First-principles data

crystal; system; method; remark; H–C distance between the reacting atoms in the transition state [Å]; Hf–O distance between the reacting atoms in the transition state [Å]; O–H distance between the reacting atoms in the transition state [Å]; Hf–C distance between the reacting atoms in the transition state [Å]
amorphous SiO2 with 4.1 OH per nm²; "reaction O-H* + Hf(MeCp)2Me(OMe) → O-Hf(MeCp)2(OMe)* + CH4 (Hf(MeCp)2Me(OMe) = methoxo(methyl)bis(methylcyclopentadienyl)hafnium) at a full inhibitor layer of trimethoxy(propyl)silane (bound by Si(nPr)(OMe)3 + H* → SiC5H13O2* + CH4O; 2.8 per nm²), less one molecule per cell,, 1.45 nm² cell"; r2SCAN+rVV10; "an unconfirmed saddle; one patch of a glass that a learned potential made; the slab has a lower form"; 1.33; 2.81; 1.28; 2.44